Calculated properties

At the r²SCAN+rVV10 level, the etch step CH3Cl(g) → CH3 (on 1 O) + Cl (on 1 Hf) (CH3Cl breaking its C-Cl bond) on bare a-HfO₂ (1.19 nm² supercell) (remark: one patch of a glass that a learned potential made) shows a net Bader charge on the reacting Hf atom at the saddle point of 2.65 e, a net Bader charge on the reacting O atom at the saddle point of -1.24 e, a net Bader charge on the reacting C atom at the saddle point of 0.11 e and a net Bader charge on the reacting Cl atom at the saddle point of -0.53 e.